Within HSEsol, Y<sub>4</sub>CoNi<sub>2</sub>Ga in Pmm2 (remark: doubtful: it includes the strain energy of another functional's geometry) is found to have an energy of mixing from Y4Co3Ga and Y4Ni3Ga in the Pmm2 structure of 63.34 meV/atom.